Computed values

Compound	Case	Method	Remark	Initial-state Ga 1s binding-energy shift (relative to its element's mean in the defect-free film) [eV]	Initial-state Ga 1s binding-energy shift (relative to the same atom without the defect) [eV]
a-InGaZnO4 cooled at a rate of 270 × 10¹² K/s	Ga atom (bonded to 4 O; to 5 O without the defect; 3.95 Å from the defect) at an O vacancy holding one H (charge -1; as H on metal; the missing O was bonded to 2 In and 2 Ga; nearest metals Ga at 2.1 Å, In at 2.4 Å, Ga at 2.4 Å, In at 2.8 Å and In at 3.2 Å)	r2SCAN	not checked against measurements; a learned potential made the glass; it may ionize in a larger cell; metals trap two of the electrons, and in HSE06 such forms are almost never as stable as charge +1; includes a lasting rearrangement of the glass; without the cell's charged background, about 0.2 eV higher per unit of positive charge; with the core hole its sign may differ	0.14	0.20